Computed values

* aqueous cleavage of the Si-H bond of Si(SiH3)3-H (a cluster model of silicon) by HF2⁻ with NH4⁺, associative route in 1 M pre-associated etchant with 3 extra explicit solvent waters: ωB97M-V/SMD//B3LYP-D4 (remark: this method missed its lab check) G(reactant complex) − G(separated reactants) at 25 °C 27.0 kJ mol⁻¹, relative Gibbs energy of TS1 (Si-F formation, 25 °C, separated reactants taken as zero) 82.4 kJ mol⁻¹, relative Gibbs energy of the intermediate adduct (25 °C, separated reactants taken as zero) 72.1 kJ mol⁻¹, Gibbs energy change from the separated reactants to transition state 2 (Si–H bond scission accompanied by hydrogen transfer) at 25 °C 88.8 kJ mol⁻¹, ΔG(separated reactants → product complex) at 25 °C -32.9 kJ mol⁻¹
* non-crystalline In–Ga–Zn oxide with [In]:[Ga]:[Zn] = 1:2:1, O atom (bonded to 1 In and 2 Ga; 2.99 Å from the defect) at interstitial H (charge -1; as H on metal; nearest metals Zn at 1.7 Å, In at 2.0 Å, In at 2.6 Å, Zn at 3.0 Å and Ga at 3.1 Å): LAK on r²SCAN geometries (remark: such values missed their lab check; a learned potential made the glass; usually not the lowest form at this charge) ¹⁷O quadrupole coupling constant (C_Q) 4.38 MHz
* cubic BAs, hydrogen at an interstitial site, neutral charge state, 1 unpaired electron, defect concentration 1 × 10²⁰ cm⁻³: r²SCAN + T-matrix and Boltzmann transport (remark: this method missed its lab check; leaves out scattering by the defect's spin or reorientation; rough, as an atom is too loosely held to be harmonic) avg. phonon-defect scattering rate (ΔIFC only, f = 1.5 THz) 0.24 ns⁻¹, avg. phonon-defect scattering rate (ΔIFC only, f = 2 THz) 0.88 ns⁻¹, avg. phonon-defect scattering rate (ΔIFC only, f = 3 THz) 8.4 ns⁻¹, avg. phonon-defect scattering rate (ΔIFC only, f = 4 THz) 83 ns⁻¹, avg. phonon-defect scattering rate (ΔIFC only, f = 6 THz) 38 ns⁻¹, avg. phonon-defect scattering rate (ΔIFC only, f = 8 THz) 26 ns⁻¹
* Sn on In's site with added H near the interface of amorphous HfO2 on amorphous In2O3, 6.6 Å into the amorphous In2O3 from interface 1: r2SCAN (remark: one site in one model; this method missed its lab check) O–H interatomic distance, q = +2 0.995 Å, harmonic O–H stretching wavenumber in charge state +2 3049 cm^-1, anharmonic O-H stretch vibration wavenumber, q = +2 2632 cm^-1, harmonic O–D stretching frequency, charge state +2 2219 cm^-1, anharmonic O-D stretching frequency, charge state +2 2004 cm^-1
* amorphous SiO2 with 4.1 OH/nm², reaction OH* + FC6H4NH2 → C6H5FN* + H2O, 1.45 nm² periodic slab model: r²SCAN+rVV10 (remark: one patch of a glass that a learned potential made; the slab has a lower form) interatomic distance across the newly formed Si–N bond in the relaxed product 1.70 Å
* shorted thin-film capacitor of wurtzite-structured AlN(0001) with N-terminated HfN(111) as top and bottom electrodes, single-domain slab with 8 cation planes, HfN in the NaCl structure strained to fit it, atomically abrupt interfaces: LDA on r²SCAN+rVV10 geometries (remark: not checked against measurements) through-thickness electric field in the film (positive along P, negative against it) 9.1 MV/cm
* TaC in Fm-3m, B randomly substituted for C, concentration 24% on the carbon sublattice, 12.0 per 100 sites overall: r²SCAN on PBEsol geometries g(E_F), electronic density of states per atom at the Fermi level 0.27 states/(eV atom)
* interstitial H in amorphous In-Ga-Zn oxide (In:Ga:Zn = 3:2:1), 174-atom sample no. 2: r²SCAN + transition-state theory (remark: a learned potential made the glass; the activation energy is too high, to judge by measurements) log10 D (cm²/s) at 100 °C, q = +1 -15.8, log10 D (cm²/s) at 200 °C, q = +1 -12.8, log10 D (cm²/s) at 300 °C, q = +1 -10.9, log10 D (cm²/s) at 400 °C, q = +1 -9.6